Simulation summary

Calculations on SrThCl6 (R-3, #148) with PBEsol (remark: doubtful) yield a hole effective mass mh* harmonically averaged over directions of 3.619 m_e.
Calculations on ordered PdSi0.5Ge0.5Se3 (Cm, #8) with r2SCAN+rVV10 yield a hole effective mass mh* harmonically averaged over directions of 1.221 m_e, a median optical transition energy of 3.774 eV and an enthalpy of mixing ΔH_mix from the C2/m end members PdGeSe3 and PdSiSe3 of 0.797 meV per atom.
With HSE06, we obtain for ordered ZnGeP1.5As0.5 (C2, #5) a hole effective mass mh* harmonically averaged over directions of 0.230 m_e.
Calculations on BaCaTe4 (P4/nbm) with r2SCAN yield a hole effective mass mh* harmonically averaged over directions of 0.365 m_e.
Calculations on La3BiO3 (C2/m) with PBEsol yield a hole effective mass mh* harmonically averaged over directions of 0.261 m_e.
With r2SCAN, we obtain for BiSb3O2S4 (Cm, #8) (remark: doubtful) a hole effective mass mh* harmonically averaged over directions of 0.904 m_e.
With vdW-DF2, we obtain for KLaHfZrO6 (Cm, #8) (remark: doubtful) a hole effective mass mh* harmonically averaged over directions of 3.073 m_e.
Calculations on Ba2PdPH (P2_1/m, #11) with mTASK yield a hole effective mass mh* harmonically averaged over directions of 0.435 m_e.
With r2SCAN, we obtain for ordered Ba0.5Sr0.5GeN2 (I-4, #82) a hole effective mass mh* harmonically averaged over directions of 1.026 m_e, a Hill shear modulus of 54.04 GPa, a VRH Young's modulus of 140.7 GPa, a c11 of 246.9 GPa, a c12 of 74.52 GPa and a c13 of 90.01 GPa.
Calculations on a 2D sheet of CoI3 (R-3, #148) (2 layers) with PBEsol yield a hole effective mass mh* harmonically averaged over directions of 4.660 m_e.
With rev-vdW-DF2, we obtain for Bi5SbTe2S7 (Cm, #8) a hole effective mass mh* harmonically averaged over directions of 0.260 m_e and an enthalpy of mixing ΔH_mix from the Cm end members Bi5SbTe9 and Bi5SbS9 of -6.688 meV per atom.
Calculations on ordered Cd0.6Zn0.4Se0.4Te0.6 (Imm2, #44) with optB88-vdW yield a hole effective mass mh* harmonically averaged over directions of 0.149 m_e.